DFT (r2SCAN) gives Li<sub>2</sub>BaGeO<sub>4</sub> (100) [I-42m, tetragonal] (8.1-Å-thick slab) a surface energy of 0.91 J/m².
hybrid DFT (HSE06) predicts that AlSiO<sub>3</sub> (10-10) [P-31m, trigonal] (4.1-Å-thick slab) has a surface energy of 1.48 J/m².
DFT (r2SCAN) predicts that FePt<sub>5</sub> (110) [P4/mmm, tetragonal] (3.9-Å-thick slab) (remark: doubtful) has a surface energy of 2.15 J/m².
PET-OMat-S (machine-learned potential) gives Y<sub>5</sub>PtAu<sub>4</sub> (101) [P4/mmm, tetragonal] (10.4-Å-thick slab) a surface energy of 1.04 J/m².
hybrid DFT (HSE06) predicts that wolframite-type gallium niobate (001) (7.4-Å-thick slab) has a surface energy of 1.35 J/m².
DFT (r2SCAN) predicts that β-silver aluminate (100) (13.4-Å-thick slab) has a surface energy of 1.29 J/m².
HISS predicts that Ag<sub>2</sub>CuSnTe<sub>4</sub> (100) [I-42m, tetragonal] (9.2-Å-thick slab) (remark: doubtful: it includes the strain energy of another functional's geometry) has a surface energy of 0.46 J/m².
BLYP gives the (100) surface of HfRuSi [Pnma] (6.4 Å film) (remark: doubtful: it includes the strain energy of another functional's geometry) a surface energy of 2.17 J/m².
PET-OMat-S (machine-learned potential) predicts that HfNb<sub>2</sub>CN<sub>2</sub> (110) [I4mm, tetragonal] (8.9-Å-thick slab) has a surface energy of 1.21 J/m².
PET-MAD-S 1.6 (machine-learned potential) gives CsCNSe (010) [Pnma, orthorhombic] (15.9-Å-thick slab) a surface energy of 0.12 J/m².
PET-OMAD-S (machine-learned potential) gives In<sub>3</sub>AlAs<sub>4</sub> (11-20) [P3m1, trigonal] (8.4-Å-thick slab) a surface energy of 0.50 J/m².
PET-MAD-S 1.6 (machine-learned potential) gives the (100) surface of Pd8SbSe2 [C2/m] (20.9 Å film) a surface energy of 0.69 J/m².
DFT (PBEsol) gives the (001) surface of CsAuSe2S [C2/c] (7.0 Å film) a surface energy of 0.12 J/m².
PET-OMAD-S (machine-learned potential) gives Ir<sub>4</sub>Rh (110) [I4/m, tetragonal] (4.3-Å-thick slab) a surface energy of 3.45 J/m².
EAM (force field) gives Co<sub>2</sub>Pt<sub>5</sub>Ni<sub>3</sub> (100) [C2/m, monoclinic] (16.3-Å-thick slab) a surface energy of 2.72 J/m².
r2SCAN+SOC gives TiRuP (10-10) [P-62m, hexagonal] (5.4-Å-thick slab) (remark: doubtful: it includes the strain energy of another functional's geometry) a surface energy of 2.51 J/m².